Computed values

We ran r²SCAN on BaPd2P2 (P4/mmm) and found that its spectral width of the hyperbolic region is 0.00 eV, its metric chroma (C*) is 1, its lightness index L* is 63, its redness (a*) is 0.00, its CIELAB yellow-blue coordinate b* is -1 and its lowest principal plasma energy is 3.46 eV.
When tetragonal InSr2 (I4/mmm) is calculated with r²SCAN, the spectral width of the hyperbolic region is 0.00 eV, the metric chroma (C*) is 20, the lightness index L* is 82, the redness (a*) is 2, the CIELAB yellow-blue coordinate b* is 20 and the lowest principal plasma energy is 4.00 eV.
We ran r²SCAN on orthorhombic Al2BaPd (Cmcm) and found that its spectral width of the hyperbolic region is 0.00 eV, its metric chroma (C*) is 8, its lightness index L* is 72, its redness (a*) is 2, its CIELAB yellow-blue coordinate b* is 8 and its lowest principal plasma energy is 2.86 eV.
When CsRu2As2 (I4/mmm) is calculated with r²SCAN, the spectral width of the hyperbolic region is 0.00 eV, the metric chroma (C*) is 4, the lightness index L* is 70, the redness (a*) is -4, the CIELAB yellow-blue coordinate b* is 1 and the lowest principal plasma energy is 1.39 eV.
We ran r²SCAN on tetragonal BaK2MgPt (P4/nmm) and found that its spectral width of the hyperbolic region is 0.00 eV, its metric chroma (C*) is 18, its lightness index L* is 73, its redness (a*) is 8, its CIELAB yellow-blue coordinate b* is 16 and its lowest principal plasma energy is 2.17 eV.
When trigonal Ca2In3Tl (P3m1) is calculated with r²SCAN, the spectral width of the hyperbolic region is 0.01 eV, the metric chroma (C*) is 2, the lightness index L* is 87, the redness (a*) is -1, the CIELAB yellow-blue coordinate b* is 2 and the lowest principal plasma energy is 1.54 eV.
We ran r²SCAN on rhombohedral I2La2Te (R-3m) and found that its spectral width of the hyperbolic region is 0.94 eV, its metric chroma (C*) is 20, its lightness index L* is 53, its redness (a*) is 0.00, its CIELAB yellow-blue coordinate b* is 20 and its lowest principal plasma energy is 0.25 eV.
When tetragonal Au3Cd5 (I4/mcm) is calculated with r²SCAN, the spectral width of the hyperbolic region is 0.00 eV, the metric chroma (C*) is 1, the lightness index L* is 92, the redness (a*) is 0.00, the CIELAB yellow-blue coordinate b* is 1 and the lowest principal plasma energy is 5.24 eV.